WMo3S8 (space group Pmm2) by LDA (remark: doubtful) → mean electron effective mass 0.71 m_e
PbAl2B2O7 (space group R32) by PBEsol → mean electron effective mass 1.61 m_e
Ge3Si3N8 (space group Pm), [001] axis strained uniaxially by -3% by PBEsol → mean electron effective mass 0.37 m_e
PbCs2O3 (space group Cmcm), +3% biaxial strain parallel to (001) by PBEsol → mean electron effective mass 0.43 m_e
YTaO4 (space group P21), +2.4% biaxial strain in the (001) plane by GLLB-SC (remark: doubtful) → mean electron effective mass 1.63 m_e
AlScN2 (space group P4/mmm), -0.8% biaxial strain parallel to (110) by LDA → mean electron effective mass 0.17 m_e
CaH4ZnO4, isolated sheet by rev-vdW-DF2 → mean electron effective mass 0.48 m_e
GaAlP2 (space group P3m1), -2% biaxial strain parallel to (0001) by PBE → mean electron effective mass 0.29 m_e
SnTiBa2O6 (space group P4/mmm), [110] axis strained uniaxially by +1.5% by PBEsol (remark: doubtful) → mean electron effective mass 0.67 m_e
GeSiN2O (space group P2_1), under biaxial strain of +1.5% in the (100) plane, other dimensions fixed by r2SCAN → mean electron effective mass 0.41 m_e
Ba2NI (space group R-3m) by PBEsol → mean electron effective mass 0.51 m_e
Sn2S3Se (space group P3m1) by PBEsol+D3(BJ) → mean electron effective mass 0.32 m_e
Ta2LuLaO8 (space group C2) by PBE (remark: doubtful) → mean electron effective mass 1.54 m_e
ZnCd3S4 (space group Cm), [100] axis strained uniaxially by -1.2% by PBEsol → mean electron effective mass 0.13 m_e
Sn2GeSiO8 (space group C2) by PBE → mean electron effective mass 0.52 m_e
TiZrZn2O6 (space group C2/m), under biaxial strain of +2% in the (001) plane, other dimensions fixed by PBE → mean electron effective mass 1.28 m_e